As dangling-bond centre with one As, one Ga and one In neighbour near the interface of Al₂O₃ and As-terminated In₀.₅Ga₀.₅As(001), 1.4 Å into the In0.5Ga0.5As from interface 2, the lower As-terminated (001) face of In0.5Ga0.5As against Al2O3, total charge 0, reaction: As-F + H2O → As-OH + HF; r2SCAN (remark: one path at one site in one model; the end was held apart, and is no minimum; the path dips below its end; the end differs between HSE06 and r2SCAN; not checked against measurements); EFS − EIS 1.12 eV
vacant O site near the boundary between HfO₂/SiO₂ and a Si₀.₅Ge₀.₅(001) layer constrained to the in-plane Si lattice constant, 0.3 Å into the Si0.5Ge0.5 from interface 1, the upper (001) face of Si0.5Ge0.5 against SiO2, total charge 0, reaction: Si-Si + HF → Si-F + H-Si; r2SCAN+rVV10 (remark: one path at one site in one model; an end point may not be fully relaxed; the path dips below its start; not checked against measurements); EFS − EIS -0.79 eV
a regular Ge-Ge bond near the interface of nitrided GeO2 on Ge(001), 1.1 Å into the Ge from interface 2, total charge 0, reaction: among the atoms of Ge-Ge + NH3, a step that breaks Ge-N, Ge-Ge and N-H and forms Ge-H, Ge-H, Ge-O and Ge-N; r2SCAN+rVV10 (remark: one path at one site in one model; an end point may not be fully relaxed; the path dips below its start; not checked against measurements); EFS − EIS 0.74 eV
near-interface Ga dangling bond backed by three N, SiO₂ on the polar faces of GaN, 0.7 Å into the GaN from interface 1, the Ga face, (0001), of GaN against SiO2, total charge 0, reaction: among the atoms of Ga-F + H2O, a step that breaks Ga-O, Ga-F and O-H and forms Ga-O, Ga-O and F-H; r2SCAN (remark: one path at one site in one model; an end point may not be fully relaxed; may include a change elsewhere in the stack; the path dips below its end; not checked against measurements); EFS − EIS 1.35 eV
an O vacancy near the interface of amorphous La2O3 on amorphous HfO2, 0.5 Å into the amorphous La2O3 from interface 1, total charge 0, reaction: the O vacancy + H2 → 2 H on its cations; r2SCAN+rVV10 (remark: one path at one site in one model; the start was held apart, and is no minimum; the H2 is bound to the site; not checked against measurements); EFS − EIS -2.37 eV